DFT results

DFT (PBEsol) predicts that a (001)-oriented surface of IrIn$_2$O$_6$ (space group P4$_2$/mnm) (14.7 Å film) has a density of states within about 0.2 eV of the Fermi level of 0.603 states/eV per atom, a spin polarisation near the Fermi level of 7.01 % and a largest spin moment on one atom of 0.117 μB.
DFT (r2SCAN) predicts that a neutral antimony antisite on the niobium site in Nb$_3$Sb (space group Pm$\bar{3}$n) (32-atom cell, Sb-rich) has a defect formation energy of 1.85 eV.
DFT (r2SCAN) gives ordered Zr$_{1.5}$Ti$_{0.5}$CuAu$_3$ (space group I4mm) a density of 12.85 g/cm³, a mean distance to the nearest neighbour of 2.799 Å, a lattice constant a of 4.928 Å, a lattice constant c of 17.35 Å, a mean distance from Zr to its 10 nearest neighbours of 2.869 Å and a mean distance from Ti to its 10 nearest neighbours of 2.865 Å.
BEEF-vdW gives the (10-10) surface of ScIrSn (space group P-62m) (19.5 Å film) a work function of 4.23 eV.